First-principles data

Nb6PtAu (Pm-3), -2.4% biaxial strain in the (001) plane, other dimensions held by MACE-MPA-0 (machine-learned potential) -> E(ε) − E(0) 32.25 meV per atom, average in-plane normal stress (+ tensile, − compressive) -13.60 GPa
Pd2SSeTe2 (P3m1, trigonal), P3m1 order with 25% unlike pairs by DFT-PBE (remark: doubtful: it includes the strain energy of another functional's geometry) -> energy difference ΔE with respect to the P3m1 arrangement having 50% dissimilar-atom pairs 27.80 meV per atom
indium gallium zinc oxide InGaZnO4 (R3m, rhombohedral), -1.2% uniaxial strain along [0001] by PET-OMAD-S+D3(BJ) (machine-learned potential) -> volume 11.5 Å³ per atom
MnFe (P4/mmm) by DFT-PBEsol (remark: doubtful) -> volume 10.1 Å³ per atom